Calculated properties

Crystal & Case & Theory & Remark & Core-level C 1s binding-energy shift (relative to C bonded to 3 C and Mg in gaseous Mg(EtCp)2) [eV] \\
\hline
α-cristobalite SiO2(101) with 4.9 single silanols per nm² & C atom (bonded to 3 C and Mg; one of 2 alike) of intact adsorbed Mg(EtCp)2, coverage 0.61 per nm² & PBEsol ΔSCF on r²SCAN+rVV10 geometries & not checked against measurements & -0.99 \\